First-principles data

Calculations on ScBi3S6 (R-3) with SOGGA yield a heat of formation of -0.72 eV/atom.
Calculations on Mg$_2$Cd$_3$Se$_2$Te$_3$ (Imm2) with SevenNet-l3i5 (machine-learned potential) yield a heat of formation of -0.71 eV/atom.
Calculations on LiCNS (R3m) with r2SCAN yield a heat of formation of -0.45 eV/atom.
With PBEsol, we obtain for ordered Ba$_{0.5}$Sr$_{0.5}$Te (R3m) a heat of formation of -1.70 eV/atom.
Calculations on ordered YAs$_{0.75}$Sb$_{0.25}$ (Cmmm) with LDA yield a heat of formation of -1.50 eV/atom.
Calculations on Mg$_2$Au$_3$Sb (P$\bar{3}$m1) with r2SCAN yield a heat of formation of -0.34 eV/atom.
Calculations on VRh (Cmmm) with vdW-DF2 yield a heat of formation of -0.37 eV/atom.
With PBEsol, we obtain for ordered Ga$_{0.625}$Al$_{0.375}$N (P3m1) a heat of formation of -0.91 eV/atom.
With r2SCAN, we obtain for Sr$_2$ZnCdO$_2$Te$_2$ (Cm) a heat of formation of -1.75 eV/atom.
With r2SCAN, we obtain for Ca$_2$PdZn$_2$ (Immm) a heat of formation of -0.48 eV/atom.
Calculations on Rb$_3$ScAl$_2$Sb$_3$H$_3$ (R3) with HSE06 yield a heat of formation of -0.46 eV/atom.
With LAK, we obtain for Sc$_2$AsSe (R$\bar{3}$m) a heat of formation of -1.59 eV/atom.